1. LaPt in Cmcm, (011) top surface, current along [100], single crystal with fully diffuse surfaces: r2SCAN + a Boltzmann size-effect model (remark: not checked against measurements; its bulk resistivity comes from a calculation that missed its lab check) ρ<sub>film</sub> (5 nm, 295 K) 29.7 μΩ·cm, ρ<sub>film</sub> (10 nm, 295 K) 24.3 μΩ·cm, ρ<sub>film</sub> (20 nm, 295 K) 21.6 μΩ·cm
2. cubic NbC, averaged over orientations, single crystal with fully diffuse surfaces: RPBE + a Boltzmann size-effect model (remark: not checked against measurements; its bulk resistivity comes from a calculation that missed its lab check) ρ<sub>film</sub> (5 nm, 295 K) 29.6 μΩ·cm, ρ<sub>film</sub> (10 nm, 295 K) 25.8 μΩ·cm, ρ<sub>film</sub> (20 nm, 295 K) 24.1 μΩ·cm, ρ<sub>film</sub> (50 nm, 295 K) 23.1 μΩ·cm
3. hexagonal close-packed Ru, (10-11) top surface, current along [-12-10], single crystal with fully diffuse surfaces: r2SCAN + a Boltzmann size-effect model ρ<sub>film</sub> (5 nm, 295 K) 11.4 μΩ·cm, ρ<sub>film</sub> (10 nm, 295 K) 9.34 μΩ·cm, ρ<sub>film</sub> (20 nm, 295 K) 8.15 μΩ·cm
4. GaAu<sub>2</sub>Mg in P6<sub>3</sub>/mmc, (11-20) top surface, current in that plane and perpendicular to [1-100], single crystal with fully diffuse surfaces: r2SCAN + a Boltzmann size-effect model (remark: not checked against measurements; its bulk resistivity comes from a calculation that missed its lab check) ρ<sub>film</sub> (5 nm, 295 K) 39.5 μΩ·cm, ρ<sub>film</sub> (10 nm, 295 K) 31.0 μΩ·cm, ρ<sub>film</sub> (20 nm, 295 K) 25.6 μΩ·cm
5. Os<sub>2</sub>LuSi<sub>2</sub> in I4/mmm, (001) top surface, current in that plane and perpendicular to [100], single crystal with fully diffuse surfaces: r2SCAN + a Boltzmann size-effect model (remark: not checked against measurements; its bulk resistivity comes from a calculation that missed its lab check) ρ<sub>film</sub> (5 nm, 295 K) 30.5 μΩ·cm, ρ<sub>film</sub> (10 nm, 295 K) 26.1 μΩ·cm, ρ<sub>film</sub> (20 nm, 295 K) 23.7 μΩ·cm
6. SrAu5 in P6/mmm, averaged over orientations, single crystal with fully diffuse surfaces: r2SCAN + a Boltzmann size-effect model (remark: not checked against measurements; its bulk resistivity comes from a calculation that missed its lab check) ρ<sub>film</sub> (5 nm, 295 K) 32.8 μΩ·cm, ρ<sub>film</sub> (10 nm, 295 K) 25.4 μΩ·cm, ρ<sub>film</sub> (20 nm, 295 K) 21.5 μΩ·cm, ρ<sub>film</sub> (50 nm, 295 K) 19.3 μΩ·cm
7. V<sub>3</sub>B<sub>4</sub> in Immm, (001) top surface, current along [100], single crystal with fully diffuse surfaces: r2SCAN + a Boltzmann size-effect model (remark: not checked against measurements; its bulk resistivity comes from a calculation that missed its lab check) ρ<sub>film</sub> (5 nm, 295 K) 14.4 μΩ·cm, ρ<sub>film</sub> (10 nm, 295 K) 11.6 μΩ·cm, ρ<sub>film</sub> (20 nm, 295 K) 10.1 μΩ·cm
8. CrB-type AlHf, averaged over orientations, single crystal with fully diffuse surfaces: r2SCAN + spin-orbit coupling + a Boltzmann size-effect model (remark: not checked against measurements; its bulk resistivity comes from a calculation that missed its lab check) ρ<sub>film</sub> (5 nm, 295 K) 50.1 μΩ·cm, ρ<sub>film</sub> (10 nm, 295 K) 41.0 μΩ·cm, ρ<sub>film</sub> (20 nm, 295 K) 36.5 μΩ·cm, ρ<sub>film</sub> (50 nm, 295 K) 33.9 μΩ·cm
9. beta-AlLi in Fd-3m, averaged over orientations, single crystal with fully diffuse surfaces: r2SCAN + a Boltzmann size-effect model (remark: not checked against measurements; its bulk resistivity comes from a calculation that missed its lab check) ρ<sub>film</sub> (5 nm, 295 K) 81.2 μΩ·cm, ρ<sub>film</sub> (10 nm, 295 K) 61.1 μΩ·cm, ρ<sub>film</sub> (20 nm, 295 K) 49.9 μΩ·cm, ρ<sub>film</sub> (50 nm, 295 K) 42.8 μΩ·cm
10. NiSc in Pm-3m, (111) top surface, current in that plane and perpendicular to [10-1], single crystal with fully diffuse surfaces: r2SCAN + a Boltzmann size-effect model (remark: not checked against measurements; its bulk resistivity comes from a calculation that missed its lab check) ρ<sub>film</sub> (5 nm, 295 K) 17.2 μΩ·cm, ρ<sub>film</sub> (10 nm, 295 K) 12.6 μΩ·cm, ρ<sub>film</sub> (20 nm, 295 K) 10.3 μΩ·cm
11. Ag<sub>5</sub>Sr in P6/mmm, (10-11) top surface, current along [-12-10], single crystal with fully diffuse surfaces: r2SCAN + a Boltzmann size-effect model (remark: not checked against measurements; its bulk resistivity comes from a calculation that missed its lab check) ρ<sub>film</sub> (5 nm, 295 K) 24.3 μΩ·cm, ρ<sub>film</sub> (10 nm, 295 K) 17.5 μΩ·cm, ρ<sub>film</sub> (20 nm, 295 K) 13.8 μΩ·cm
12. ZnAg<sub>2</sub>Mg in Fm-3m, (001) top surface, current in that plane and perpendicular to [110], single crystal with fully diffuse surfaces: r2SCAN + a Boltzmann size-effect model (remark: not checked against measurements; its bulk resistivity comes from a calculation that missed its lab check) ρ<sub>film</sub> (5 nm, 295 K) 13.3 μΩ·cm, ρ<sub>film</sub> (10 nm, 295 K) 9.31 μΩ·cm, ρ<sub>film</sub> (20 nm, 295 K) 7.05 μΩ·cm
13. CrB-type CaSi in Cmcm, (010) top surface, current along [001], single crystal with fully diffuse surfaces: r2SCAN + a Boltzmann size-effect model (remark: not checked against measurements; its bulk resistivity comes from a calculation that missed its lab check) ρ<sub>film</sub> (5 nm, 295 K) 34.9 μΩ·cm, ρ<sub>film</sub> (10 nm, 295 K) 29.8 μΩ·cm, ρ<sub>film</sub> (20 nm, 295 K) 26.9 μΩ·cm
14. Ga in Cmcm, (011) top surface, current in that plane and perpendicular to [100], single crystal with fully diffuse surfaces: r2SCAN + a Boltzmann size-effect model (remark: the lattice has imaginary phonons at 295 K in one or more functionals) ρ<sub>film</sub> (5 nm, 295 K) 19.5 μΩ·cm, ρ<sub>film</sub> (10 nm, 295 K) 14.6 μΩ·cm, ρ<sub>film</sub> (20 nm, 295 K) 12.1 μΩ·cm
15. L12 Pd<sub>3</sub>Sc, averaged over orientations, single crystal with fully diffuse surfaces: RPBE + a Boltzmann size-effect model (remark: not checked against measurements; its bulk resistivity comes from a calculation that missed its lab check) ρ<sub>film</sub> (5 nm, 295 K) 27.8 μΩ·cm, ρ<sub>film</sub> (10 nm, 295 K) 20.7 μΩ·cm, ρ<sub>film</sub> (20 nm, 295 K) 16.6 μΩ·cm, ρ<sub>film</sub> (50 nm, 295 K) 14.0 μΩ·cm
16. ZnCdPt<sub>2</sub> in P4/mmm, (100) top surface, current along [010], single crystal with fully diffuse surfaces: r2SCAN + a Boltzmann size-effect model (remark: not checked against measurements; its bulk resistivity comes from a calculation that missed its lab check) ρ<sub>film</sub> (5 nm, 295 K) 22.0 μΩ·cm, ρ<sub>film</sub> (10 nm, 295 K) 13.2 μΩ·cm, ρ<sub>film</sub> (20 nm, 295 K) 8.49 μΩ·cm
17. Hf<sub>2</sub>Si in I4/mcm, averaged over orientations, single crystal with fully diffuse surfaces: PBEsol + a Boltzmann size-effect model (remark: not checked against measurements; its bulk resistivity comes from a calculation that missed its lab check) ρ<sub>film</sub> (5 nm, 295 K) 50.1 μΩ·cm, ρ<sub>film</sub> (10 nm, 295 K) 38.4 μΩ·cm, ρ<sub>film</sub> (20 nm, 295 K) 32.2 μΩ·cm, ρ<sub>film</sub> (50 nm, 295 K) 28.5 μΩ·cm
18. Rh<sub>3</sub>Nb in P6<sub>3</sub>/mmc, (10-10) top surface, current along [0001], single crystal with fully diffuse surfaces: r2SCAN + a Boltzmann size-effect model (remark: not checked against measurements; its bulk resistivity comes from a calculation that missed its lab check) ρ<sub>film</sub> (5 nm, 295 K) 15.0 μΩ·cm, ρ<sub>film</sub> (10 nm, 295 K) 12.8 μΩ·cm, ρ<sub>film</sub> (20 nm, 295 K) 11.6 μΩ·cm
19. rock-salt TaC in Fm-3m, averaged over orientations, single crystal with fully diffuse surfaces: PBEsol + a Boltzmann size-effect model (remark: not checked against measurements; its bulk resistivity comes from a calculation that missed its lab check; the phonons aren't converged) ρ<sub>film</sub> (5 nm, 295 K) 22.3 μΩ·cm, ρ<sub>film</sub> (10 nm, 295 K) 18.6 μΩ·cm, ρ<sub>film</sub> (20 nm, 295 K) 16.8 μΩ·cm, ρ<sub>film</sub> (50 nm, 295 K) 15.9 μΩ·cm
20. ZrP in Fm-3m, (111) top surface, current in that plane and perpendicular to [10-1], single crystal with fully diffuse surfaces: r2SCAN + a Boltzmann size-effect model (remark: not checked against measurements; its bulk resistivity comes from a calculation that missed its lab check) ρ<sub>film</sub> (5 nm, 295 K) 39.2 μΩ·cm, ρ<sub>film</sub> (10 nm, 295 K) 33.0 μΩ·cm, ρ<sub>film</sub> (20 nm, 295 K) 30.2 μΩ·cm
21. fluorite-type Ga<sub>2</sub>Pt in Fm-3m, averaged over orientations, single crystal with fully diffuse surfaces: r2SCAN + a Boltzmann size-effect model (remark: not checked against measurements; its bulk resistivity comes from a calculation that missed its lab check) ρ<sub>film</sub> (5 nm, 295 K) 18.5 μΩ·cm, ρ<sub>film</sub> (10 nm, 295 K) 14.6 μΩ·cm, ρ<sub>film</sub> (20 nm, 295 K) 12.6 μΩ·cm, ρ<sub>film</sub> (50 nm, 295 K) 11.4 μΩ·cm
22. fcc Pb, (001) top surface, current along [110], single crystal with fully diffuse surfaces: r2SCAN + a Boltzmann size-effect model (remark: the phonons aren't converged; the lattice has imaginary phonons at 295 K in one or more functionals) ρ<sub>film</sub> (5 nm, 295 K) 29.1 μΩ·cm, ρ<sub>film</sub> (10 nm, 295 K) 23.3 μΩ·cm, ρ<sub>film</sub> (20 nm, 295 K) 20.4 μΩ·cm
23. Mo<sub>2</sub>Hf in Fd-3m, (001) top surface, current along [110], single crystal with fully diffuse surfaces: r2SCAN + a Boltzmann size-effect model (remark: not checked against measurements; its bulk resistivity comes from a calculation that missed its lab check) ρ<sub>film</sub> (5 nm, 295 K) 22.9 μΩ·cm, ρ<sub>film</sub> (10 nm, 295 K) 17.9 μΩ·cm, ρ<sub>film</sub> (20 nm, 295 K) 14.9 μΩ·cm
24. A15 Mo<sub>3</sub>Si in Pm-3n, (111) top surface, current along [10-1], single crystal with fully diffuse surfaces: r2SCAN + a Boltzmann size-effect model (remark: not checked against measurements; its bulk resistivity comes from a calculation that missed its lab check) ρ<sub>film</sub> (5 nm, 295 K) 21.3 μΩ·cm, ρ<sub>film</sub> (10 nm, 295 K) 17.2 μΩ·cm, ρ<sub>film</sub> (20 nm, 295 K) 15.0 μΩ·cm